Within HSE06, S$_{\mathrm{Si}}$ in Si (charge +1, spin 1/2, about C3v symmetry, nucleus: S with 4 Si at 2.42 to 2.46 Å, part of the defect, 2.45 Å from the atom with the most spin) (remark: the isotropic part lacks core polarization) is found to have an A$_{iso}$(³³S) of 326 MHz and a dipolar part T of the ³³S hyperfine tensor (A∥ = A$_{iso}$ + 2T) of 0.34 MHz.